Simulation summary

Compound  Symmetry  Case  Method  Calculated bandgap [eV]
TiCu2Ag2Te4  I-42m  -1.5% biaxial strain parallel to (001)  HSE06  1.63
KFrI2  R-3m  +3% biaxial strain parallel to (0001)  LDA  3.17